First-principles data

Within PBEsol+D3(BJ), an atomically thin sheet of BiSbSeTe2 (R3m, no. 160) (2L) (remark: doubtful) is found to have an electron affinity (EA) of 4.55 eV.